* WSiC2 [R3m]: SCAN (remark: doubtful: it includes the strain energy of another functional's geometry) ΔEf 0.2 eV/atom
* VNi3Se4 [P-43m], neutral N at an interstitial site, 32-atom cell, from the pure elements: GGA-PBEsol ΔEf 0.9 eV
* MnFeB2 [Amm2], (010)-oriented surface, 8.7 Å film: LDA work function 4.4 eV
* Ba4PdSeI2 [P2/m], neutral vacant Pd site, 32-atom cell, from the pure elements: r²SCAN ΔEf 1.6 eV